Calculated properties

crystal; symmetry; case; method; remark; result
SrMgPtGa2; Imm2; -; DFT-PBEsol; without LO-TO splitting; maximum zone-center phonon frequency (no LO-TO splitting) 272 cm⁻¹
Sc4RhPdGa2; R-3m; Nb substituting for Sc (next to 4 Ga, 3 Pd and 1 Rh), 1 in 16; PET-OMAD-S (machine-learned potential); -; substitution energy 1.46 eV
Co3AuSn2; -; slab model of the (10-10) surface, around 11 Å in thickness, indices relative to the ordered structure's axes, outermost Sn exchanged for Bi; DFT-PBEsol; -; "mean density of states in a window of roughly ±0.2 eV centred on EF 1.052 states/eV per atom; near-EF spin polarization -39.13 %; maximum site-projected spin moment 1.332 μB"
Sr2Bi2O2Te3; C2/m; -; MACE-MPA-0+D3(BJ) (machine-learned potential); -; bulk modulus K 35 GPa